DFT results

Within r²SCAN+rVV10, wurtzite LiBr (P63mc) is found to have an electrons' distance to the next band at their edge of 2.05 eV, a holes' least distance to the next band, among the states near their edge of 0.00 eV, a hole mass in the lightest direction of 1.04 mₑ, a hole mass in the heaviest direction of 3.42 mₑ, a distance from the holes' edge to the other spin's of 0.00 eV and a holes' distance to the next band at their edge of 0.07 eV.

Within r²SCAN+rVV10, wurtzstannite Cu₂CdGeS₄ is found to have an electrons' distance to the next band at their edge of 0.71 eV, a holes' least distance to the next band, among the states near their edge of 0.00 eV, a hole mass in the lightest direction of 0.53 mₑ, a hole mass in the heaviest direction of 1.85 mₑ, a distance from the holes' edge to the other spin's of 0.00 eV and a holes' distance to the next band at their edge of 0.08 eV.

Mg₂ZnO₃ (#164) was studied in r²SCAN+rVV10, where its electrons' distance to the next band at their edge equals 3.45 eV, its holes' least distance to the next band, among the states near their edge equals 0.00 eV, its hole mass in the lightest direction equals 2.12 mₑ, its hole mass in the heaviest direction equals 5.93 mₑ, its distance from the holes' edge to the other spin's equals 0.00 eV and its holes' distance to the next band at their edge equals 0.00 eV.

CsTbS₂ (#194) was studied in r2SCAN meta-GGA, where its electrons' distance to the next band at their edge equals 0.58 eV, its holes' least distance to the next band, among the states near their edge equals 0.00 eV, its hole mass in the lightest direction equals 0.89 mₑ, its hole mass in the heaviest direction equals 10.71 mₑ, its distance from the holes' edge to the other spin's equals 0.00 eV and its holes' distance to the next band at their edge equals 0.00 eV.

Within r2SCAN meta-GGA, Ra₂Sc₂O₅ (#55) is found to have an electrons' distance to the next band at their edge of 0.14 eV, a holes' least distance to the next band, among the states near their edge of 0.00 eV, a hole mass in the lightest direction of 2.38 mₑ, a hole mass in the heaviest direction of 17.15 mₑ, a distance from the holes' edge to the other spin's of 0.00 eV and a holes' distance to the next band at their edge of 0.00 eV.

Within r²SCAN+rVV10, LaPrCr2O6 (Pmc21) is found to have an electrons' distance to the next band at their edge of 0.07 eV, a holes' least distance to the next band, among the states near their edge of 0.00 eV, a hole mass in the lightest direction of 4.19 mₑ, a hole mass in the heaviest direction of 5.42 mₑ, a distance from the holes' edge to the other spin's of 0.00 eV and a holes' distance to the next band at their edge of 0.00 eV.

Within r²SCAN+rVV10, h-YInO₃ is found to have an electrons' distance to the next band at their edge of 1.11 eV, a holes' least distance to the next band, among the states near their edge of 0.00 eV, a hole mass in the lightest direction of 1.49 mₑ, a hole mass in the heaviest direction of 3.69 mₑ, a distance from the holes' edge to the other spin's of 0.00 eV and a holes' distance to the next band at their edge of 0.11 eV.

Mg₂GaPN₄ (#31) was studied in r²SCAN+rVV10, where its electrons' distance to the next band at their edge equals 1.54 eV, its holes' least distance to the next band, among the states near their edge equals 0.41 eV, its hole mass in the lightest direction equals 0.71 mₑ, its hole mass in the heaviest direction equals 11.7 mₑ, its distance from the holes' edge to the other spin's equals 0.00 eV and its holes' distance to the next band at their edge equals 0.55 eV.

Sr₂PbO₄ (#55) was studied in r²SCAN+rVV10, where its electrons' distance to the next band at their edge equals 1.26 eV, its holes' least distance to the next band, among the states near their edge equals 0.00 eV, its hole mass in the lightest direction equals 2.10 mₑ, its hole mass in the heaviest direction equals 6.80 mₑ, its distance from the holes' edge to the other spin's equals 0.00 eV and its holes' distance to the next band at their edge equals 0.15 eV.

Within r²SCAN+rVV10, Ca₃WO₆ (#148) is found to have an electrons' distance to the next band at their edge of 0.23 eV, a holes' least distance to the next band, among the states near their edge of 0.01 eV, a hole mass in the lightest direction of 4.66 mₑ, a hole mass in the heaviest direction of 6.47 mₑ, a distance from the holes' edge to the other spin's of 0.00 eV and a holes' distance to the next band at their edge of 0.15 eV.

Within r2SCAN meta-GGA, orthorhombic MgGeN2 (Pna21) is found to have an electrons' distance to the next band at their edge of 2.39 eV, a holes' least distance to the next band, among the states near their edge of 0.01 eV, a hole mass in the lightest direction of 0.48 mₑ, a hole mass in the heaviest direction of 3.56 mₑ, a distance from the holes' edge to the other spin's of 0.00 eV and a holes' distance to the next band at their edge of 0.09 eV.

Within r²SCAN+rVV10, TlScF₆ (#148) is found to have an electrons' distance to the next band at their edge of 3.14 eV, a holes' least distance to the next band, among the states near their edge of 0.00 eV, a hole mass in the lightest direction of 7.44 mₑ, a hole mass in the heaviest direction of 12.68 mₑ, a distance from the holes' edge to the other spin's of 0.00 eV and a holes' distance to the next band at their edge of 0.20 eV.

Within r2SCAN meta-GGA, KHoS₂ (#166) is found to have an electrons' distance to the next band at their edge of 2.95 eV, a holes' least distance to the next band, among the states near their edge of 0.00 eV, a hole mass in the lightest direction of 0.61 mₑ, a hole mass in the heaviest direction of 4.15 mₑ, a distance from the holes' edge to the other spin's of 0.00 eV and a holes' distance to the next band at their edge of 0.00 eV.

BaSrInSbO₆ (#216) was studied in r2SCAN meta-GGA, where its electrons' distance to the next band at their edge equals 3.78 eV, its holes' least distance to the next band, among the states near their edge equals 0.00 eV, its hole mass in the lightest direction equals 2.02 mₑ, its hole mass in the heaviest direction equals 2.02 mₑ, its distance from the holes' edge to the other spin's equals 0.00 eV and its holes' distance to the next band at their edge equals 0.00 eV.

ordered Mg₀.₅Cd₀.₅Te (#115) was studied in r2SCAN meta-GGA, where its electrons' distance to the next band at their edge equals 1.12 eV, its holes' least distance to the next band, among the states near their edge equals 0.00 eV, its hole mass in the lightest direction equals 0.77 mₑ, its hole mass in the heaviest direction equals 0.81 mₑ, its distance from the holes' edge to the other spin's equals 0.00 eV and its holes' distance to the next band at their edge equals 0.00 eV.

BiAuMo₂O₈ (#12) was studied in r²SCAN+rVV10, where its electrons' distance to the next band at their edge equals 0.20 eV, its holes' least distance to the next band, among the states near their edge equals 0.08 eV, its hole mass in the lightest direction equals 1.26 mₑ, its hole mass in the heaviest direction equals 7.52 mₑ, its distance from the holes' edge to the other spin's equals 0.00 eV and its holes' distance to the next band at their edge equals 0.12 eV.

AgInSiS₄ (#82) was studied in r2SCAN meta-GGA, where its electrons' distance to the next band at their edge equals 1.58 eV, its holes' least distance to the next band, among the states near their edge equals 0.29 eV, its hole mass in the lightest direction equals 0.99 mₑ, its hole mass in the heaviest direction equals 1.63 mₑ, its distance from the holes' edge to the other spin's equals 0.00 eV and its holes' distance to the next band at their edge equals 0.37 eV.

Within r2SCAN meta-GGA, CaTi₂SnO₆ (#38) is found to have an electrons' distance to the next band at their edge of 1.27 eV, a holes' least distance to the next band, among the states near their edge of 1.61 eV, a hole mass in the lightest direction of 0.57 mₑ, a hole mass in the heaviest direction of 3.33 mₑ, a distance from the holes' edge to the other spin's of 0.00 eV and a holes' distance to the next band at their edge of 1.70 eV.

Within r²SCAN+rVV10, BeGeAs2 (I-42d) is found to have an electrons' distance to the next band at their edge of 0.17 eV, a holes' least distance to the next band, among the states near their edge of 0.00 eV, a hole mass in the lightest direction of 0.31 mₑ, a hole mass in the heaviest direction of 0.33 mₑ, a distance from the holes' edge to the other spin's of 0.00 eV and a holes' distance to the next band at their edge of 0.00 eV.

When GaP (F-43m) is measured, the hole mass is 0.67 m_e (300 K). Within r²SCAN+rVV10, wurtzite GaP (P63mc) is found to have an electrons' distance to the next band at their edge of 1.53 eV, a holes' least distance to the next band, among the states near their edge of 0.00 eV, a hole mass in the lightest direction of 0.52 mₑ, a hole mass in the heaviest direction of 0.89 mₑ, a distance from the holes' edge to the other spin's of 0.00 eV and a holes' distance to the next band at their edge of 0.00 eV.

Within r²SCAN+rVV10, BiSc3S6 (C2/c) is found to have an electrons' distance to the next band at their edge of 0.68 eV, a holes' least distance to the next band, among the states near their edge of 0.18 eV, a hole mass in the lightest direction of 0.47 mₑ, a hole mass in the heaviest direction of 3.20 mₑ, a distance from the holes' edge to the other spin's of 0.00 eV and a holes' distance to the next band at their edge of 0.42 eV.

Within r2SCAN meta-GGA, CaY2S4 (Pnma) is found to have an electrons' distance to the next band at their edge of 0.50 eV, a holes' least distance to the next band, among the states near their edge of 0.00 eV, a hole mass in the lightest direction of 0.50 mₑ, a hole mass in the heaviest direction of 2.54 mₑ, a distance from the holes' edge to the other spin's of 0.00 eV and a holes' distance to the next band at their edge of 0.17 eV.

Sr₂SiS₄ (#11) was studied in r2SCAN meta-GGA, where its electrons' distance to the next band at their edge equals 0.46 eV, its holes' least distance to the next band, among the states near their edge equals 0.09 eV, its hole mass in the lightest direction equals 0.57 mₑ, its hole mass in the heaviest direction equals 23.3 mₑ, its distance from the holes' edge to the other spin's equals 0.00 eV and its holes' distance to the next band at their edge equals 0.21 eV.

hexagonal InGaO3 (P63/mmc) was studied in r²SCAN+rVV10, where its electrons' distance to the next band at their edge equals 2.38 eV, its holes' least distance to the next band, among the states near their edge equals 0.02 eV, its hole mass in the lightest direction equals 1.50 mₑ, its hole mass in the heaviest direction equals 4.08 mₑ, its distance from the holes' edge to the other spin's equals 0.00 eV and its holes' distance to the next band at their edge equals 0.30 eV.

Within r2SCAN meta-GGA, ilmenite-type LiAsO₃ is found to have an electrons' distance to the next band at their edge of 1.96 eV, a holes' least distance to the next band, among the states near their edge of 0.00 eV, a hole mass in the lightest direction of 3.35 mₑ, a hole mass in the heaviest direction of 6.62 mₑ, a distance from the holes' edge to the other spin's of 0.00 eV and a holes' distance to the next band at their edge of 0.13 eV.

Within r2SCAN meta-GGA, ZnAlAsS (R3m) is found to have an electrons' distance to the next band at their edge of 1.56 eV, a holes' least distance to the next band, among the states near their edge of 0.00 eV, a hole mass in the lightest direction of 0.39 mₑ, a hole mass in the heaviest direction of 2.44 mₑ, a distance from the holes' edge to the other spin's of 0.00 eV and a holes' distance to the next band at their edge of 0.00 eV.

CuAlTeSe (#9) was studied in r²SCAN+rVV10, where its electrons' distance to the next band at their edge equals 0.29 eV, its holes' least distance to the next band, among the states near their edge equals 0.08 eV, its hole mass in the lightest direction equals 0.29 mₑ, its hole mass in the heaviest direction equals 1.56 mₑ, its distance from the holes' edge to the other spin's equals 0.00 eV and its holes' distance to the next band at their edge equals 0.16 eV.

CaPbAl₄O₈ (#44) was studied in r²SCAN+rVV10, where its electrons' distance to the next band at their edge equals 1.57 eV, its holes' least distance to the next band, among the states near their edge equals 0.03 eV, its hole mass in the lightest direction equals 3.60 mₑ, its hole mass in the heaviest direction equals 5.12 mₑ, its distance from the holes' edge to the other spin's equals 0.00 eV and its holes' distance to the next band at their edge equals 0.16 eV.

Within r²SCAN+rVV10, ordered CuAlTe₁.₅S₀.₅ (#5) is found to have an electrons' distance to the next band at their edge of 0.67 eV, a holes' least distance to the next band, among the states near their edge of 0.13 eV, a hole mass in the lightest direction of 0.24 mₑ, a hole mass in the heaviest direction of 2.44 mₑ, a distance from the holes' edge to the other spin's of 0.00 eV and a holes' distance to the next band at their edge of 0.20 eV.

Within r²SCAN+rVV10, CuMgInTe₃ (#8) is found to have an electrons' distance to the next band at their edge of 1.70 eV, a holes' least distance to the next band, among the states near their edge of 0.04 eV, a hole mass in the lightest direction of 0.23 mₑ, a hole mass in the heaviest direction of 12.64 mₑ, a distance from the holes' edge to the other spin's of 0.00 eV and a holes' distance to the next band at their edge of 0.09 eV.

Sm₄O₄Se₃ (#38) was studied in r²SCAN+rVV10, where its electrons' distance to the next band at their edge equals 1.73 eV, its holes' least distance to the next band, among the states near their edge equals 0.06 eV, its hole mass in the lightest direction equals 0.23 mₑ, its hole mass in the heaviest direction equals 4.53 mₑ, its distance from the holes' edge to the other spin's equals 0.00 eV and its holes' distance to the next band at their edge equals 0.16 eV.

Within r2SCAN meta-GGA, Ag₂GeO₃ (#19) is found to have an electrons' distance to the next band at their edge of 2.18 eV, a holes' least distance to the next band, among the states near their edge of 0.02 eV, a hole mass in the lightest direction of 1.26 mₑ, a hole mass in the heaviest direction of 3.16 mₑ, a distance from the holes' edge to the other spin's of 0.00 eV and a holes' distance to the next band at their edge of 0.22 eV.